hexagonal CaCuBi(10-10) (P-62m), 18.6-Å-thick slab by r2SCAN+D3(BJ)-ATM -> work function φ 2.5 eV
MgY$_2$Se$_3$, slab model of the (001) surface, about 9 Å thick, orientation given in the ordered crystal's axes, with dysprosium in place of the outermost yttrium by PBEsol+SOC -> work function φ 2.3 eV
Zr2Pd3NiAl2 (P3m1), (11-20) surface, 6.3 Å film by SOGGA -> work function φ 4.3 eV
trigonal FeCoNi$_2$(11-20) (P-3m1), 7.4-Å-thick slab by DFT-PBEsol -> work function φ 4.4 eV